At the r2SCAN+D4 level, LaIBr in R3m, #160 shows a rigidity modulus of 10 GPa and an elastic modulus (E) of 24 GPa. According to r2SCAN, Cd₆GaCr₁₆GeAsS₃₁ in Cm, #8 has a rigidity modulus of 30 GPa and an elastic modulus (E) of 81 GPa. According to r2SCAN, TiMo₃B₈ in Pm, #6 has a rigidity modulus of 207 GPa and an elastic modulus (E) of 506 GPa. At the r2SCAN level, Fe₄Ru₃Pd in P6̄m2, #187 shows a rigidity modulus of 88 GPa and an elastic modulus (E) of 229 GPa. At the r2SCAN level, V2MnH6 in I4/mmm shows a rigidity modulus of 64 GPa and an elastic modulus (E) of 161 GPa. At the r2SCAN+U level, HfV4O6 in C2 shows a rigidity modulus of 91 GPa and an elastic modulus (E) of 230 GPa. At the r2SCAN level, Y₂MnNi₂Si₅ in Ibam, #72 shows a rigidity modulus of 83 GPa and an elastic modulus (E) of 203 GPa. According to r2SCAN+U, FeF₃ (iron(III) fluoride) in Pmma, #51 has a rigidity modulus of 30 GPa and an elastic modulus (E) of 75 GPa. According to r2SCAN+rVV10, YF₃ (yttrium fluoride) in Cmcm, #63 has a rigidity modulus of 55 GPa and an elastic modulus (E) of 144 GPa. At the r2SCAN level, V₃GaC in Cmcm, #63 shows a rigidity modulus of 93 GPa and an elastic modulus (E) of 241 GPa. According to r2SCAN, Tl₂CaO₄ in Cmcm, #63 has a rigidity modulus of 47 GPa and an elastic modulus (E) of 126 GPa. At the r2SCAN level, Be₄AlO₄N in P3m1, #156 shows a rigidity modulus of 177 GPa and an elastic modulus (E) of 422 GPa. At the r2SCAN level, GeV4O8 in F-43m shows a rigidity modulus of 68 GPa and an elastic modulus (E) of 174 GPa. According to r2SCAN, PdSi₂P₃ in Imm2, #44 has a rigidity modulus of 55 GPa and an elastic modulus (E) of 142 GPa. According to r2SCAN, Ti2MoAl in Fm-3m has a rigidity modulus of 52.3 GPa and an elastic modulus (E) of 141 GPa. According to r2SCAN, ZnSiN2 in P41212 has a rigidity modulus of 108 GPa and an elastic modulus (E) of 277 GPa. At the r2SCAN level, FeRhGe in P-62m shows a rigidity modulus of 61 GPa and an elastic modulus (E) of 165 GPa. According to PBEsol, Ru₃Rh in P6₃/mmc, #194 has a rigidity modulus of 196 GPa and an elastic modulus (E) of 491 GPa. According to r2SCAN+rVV10, Fr₂Te in Pnma, #62 has a rigidity modulus of 3 GPa and an elastic modulus (E) of 9 GPa. According to r2SCAN, FePd₇ in I4/mmm, #139 has a rigidity modulus of 66 GPa and an elastic modulus (E) of 177 GPa. At the r2SCAN level, Nb5O7 in Cmmm shows a rigidity modulus of 94 GPa and an elastic modulus (E) of 247 GPa. According to LAK, ZnP₄ (zinc tetraphosphide) in P2₁/c, #14 has a rigidity modulus of 39 GPa and an elastic modulus (E) of 96 GPa. At the r2SCAN level, Zr6Mn7 in C2/m shows a rigidity modulus of 54 GPa and an elastic modulus (E) of 133 GPa. At the r2SCAN+U level, Zn₅FeScO₈ in R3m, #160 shows a rigidity modulus of 53 GPa and an elastic modulus (E) of 143 GPa.